DFT results

| crystal | symmetry | functional | remark | volume [Å³/atom] |
|---|---|---|---|---|
| La₂Au₂Al | No. 127 | SevenNet-l3i5 (machine-learned potential) | doubtful: it relaxed to a cell whose proportions differ from the given one's by over 8% | 25.9 |
| Ti₂In | No. 63 | PBEsol | - | 17.9 |